monoclinic As1 I4 Li1 (C2/c, no. 15) by r²SCAN+rVV10 -> average Bader volume of Li 4.2 Å³, average Bader volume of As 18.8 Å³, average Bader volume of I 45.4 Å³
monoclinic F8 Na2 Rb1 Zr1 (P2/m, no. 10) by DFT-r2SCAN -> effective mass of holes in a direction inclined at 19° to [101] 30 m0
tetragonal Ca1 Pd1 Pt1 Si2 (I4̄m2, no. 119) by DFT-r2SCAN -> electronic density of states N(EF) with SO coupling 0.49 per eV per atom
TaVRuGa (F-43m) by DFT-r2SCAN -> electronic density of states N(EF) with SO coupling 0.11 per eV per atom
tetragonal Mn2 Sc1 Si2 (I4/mmm, no. 139) by DFT-r2SCAN -> maximum spin moment within an atomic sphere 2.35 μB
triclinic Al2 Cd1 Se2 Te2 (P1, no. 1) by r²SCAN+rVV10 -> 4d-projected electron count per Cd site in the occupied bands 10, cadmium 4d band centre (filled states only, valence band top at zero) -8.11 eV, 3p-projected electron count per Al site in the occupied bands 1.8, 5s-projected electron count per Te site in the occupied bands 1.7, tellurium 5s band centre (filled states only, valence band top at zero) -10.53 eV, 5p-projected electron count per Te site in the occupied bands 4.6
Nb2WMo2 (Cmcm) by DFT-r2SCAN -> V/N 16.5 Å3/atom
orthorhombic Ga1 Mn2 Pt5 (Pbam, no. 55) by DFT-r2SCAN -> maximum spin moment within an atomic sphere 4.09 μB, altermagnetic stabilisation energy, min E_other − min EAM -21 meV per magnetic atom
rhombohedral Cl6 Cs4 Sr1 (R3̄c, no. 167) by r²SCAN+rVV10 -> enthalpy of formation -2.50 eV/atom
rhombohedral O12 Ra3 Sr1 W2 Zn2 (R3m, no. 160) by DFT-HSE06 -> calculated electronic band gap Eg with SOC included 4.36 eV
hexagonal Sc1 Ti2 Zn6 (P6/mmm, no. 191) by DFT-r2SCAN -> enthalpy of formation -0.28 eV/atom
tetragonal P4 Pd4 Ti5 (I4/m, no. 87) by DFT-r2SCAN -> V/N 14.5 Å3/atom